Simulation summary

r2SCAN+rVV10 on r2SCAN geometries gives the recoil ejection of F from the surface of Si(111):F (1 F on each outermost Si) (kick along the outward normal to the F atom, which has 1 F-Si bond to the surface and is outermost, 1.15 nm² cell at 0 K) (remark: the same calculation in r2SCAN missed its lab check on differences between elements' cohesive energies) a frozen-geometry removal energy E_rem of neutral F of 5.77 eV.